First-principles data

We ran SevenNet-l3i5 (machine-learned potential) on Zr2Ta2CN3 in Imm2 and found that its volume per atom is 12.2 Å^3/atom.
We ran rVV10 on CS2 in P42/mnm and found that its volume per atom is 25.8 Å^3/atom.